| compound | symmetry | system | theory | remark | result | expt. |
|---|---|---|---|---|---|---|
| Mg3Al2Se6 | R3 | - | HSE06 hybrid DFT | - | calculated minimum direct band gap 3.15 eV; calculated SOC-corrected band gap 3.09 eV; density ρ 3.41 g/cm^3; ΔE vs. competing phases 36 meV per atom | - |
| TbAl<sub>2</sub>Ge<sub>2</sub> | #164 | - | r2SCAN+rVV10, for the best-conducting or the mean polarisation | - | photon energy at which the interband ε<sub>2</sub> reaches 1 for the best-conducting or the mean polarization 0.33 eV | - |
| NdMg<sub>5</sub>Bi<sub>4</sub> | #164 | - | r2SCAN, with independent particles | - | extinction coefficient κ of the film at a wavelength of 193 nm 2.12; index of refraction of the film at 193 nm 0.77 | - |
| NaIn2Ga | Pnma | (011) surface | r2SCAN+rVV10 | - | specific surface energy 0.58 J m⁻² | - |
| 9R-barium manganite | - | - | r2SCAN+U | - | density ρ 6.15 g/cm^3; ΔE vs. competing phases -27 meV per atom | BaMnO3 (β, hexagonal, P63/mmc): density = 6.07 g/cm³ (pycnometry) |
| AcSiS<sub>3</sub> | #14 | - | r2SCANh | - | mean atomic volume 24.9 Å³ per atom | - |
| MgTa<sub>4</sub>VO<sub>12</sub> | #1 | temperature: 300 | HSE06 hybrid DFT | without scattering by spins | κ<sub>L</sub> along the highest-κ<sub>L</sub> direction (BTE, HSE06, 300 K) 9.44 W/m-K; Tr(κ<sub>L</sub>)/3 of the isotope-pure crystal at 300 K from the phonon Boltzmann equation with HSE06 8.07 W/m-K; aa component of the lattice thermal conductivity tensor at 300 K (phonon Boltzmann equation, DFT-HSE06) 8.30 W/m-K; κ<sub>L</sub> along b at 300 K (BTE, HSE06) 9.38 W/m-K; lattice thermal conductivity along the c axis at 300 K (BTE, HSE06) 6.57 W/m-K | - |
| RhPdSn | Pnma | - | r2SCAN meta-GGA | - | mean atomic volume 16.2 Å³ per atom | - |
| InIrO<sub>4</sub> | #13 | - | r2SCAN meta-GGA | - | maximum local moment m<sub>max</sub> 0.70 Bohr magnetons; saturation magnetization 0.00 T; Fermi-level spin polarization magnitude 0.00 %; min(E<sub>non</sub>-FM) − E<sub>FM</sub> -17 meV per magnetic atom | - |
| ScZr<sub>3</sub>O | #221 | - | r2SCAN meta-GGA | - | B<sub>0</sub> 120 GPa | - |
| La<sub>3</sub>Cu<sub>2</sub> (110) surface | #139 | - | r2SCAN meta-GGA | - | specific surface energy 0.86 J m⁻² | - |
| Zr<sub>2</sub>SeS<sub>2</sub> | #12 | wavelength: 555, thickness: 200 | PBEsol, for the best-conducting or the mean polarisation | above a zero of ε1 at 1.96 eV that is too damped to count | lowest plasmon energy ħω_p (highest-conductivity or averaged polarization) 19.29 eV | - |
| LaYO<sub>2</sub>(O<sub>2</sub>) | #8 | (010) face | r2SCAN meta-GGA | - | specific surface energy 1.13 J m⁻² | - |
| Cu<sub>2</sub>BeSiTe<sub>4</sub> | #121 | - | perturbation theory (r2SCAN) | - | electronic relative permittivity ε<sub>el</sub> provided to AMSET 10.8 | - |
| Sc<sub>5</sub>SbS<sub>4</sub> | #71 | - | r2SCAN meta-GGA | - | magnetization M 0.00 μB/atom | - |
| Hf2AlN MAX phase | P63/mmc | - | r2SCAN+rVV10 | - | shear elastic modulus 123 GPa; Young's modulus 297 GPa | - |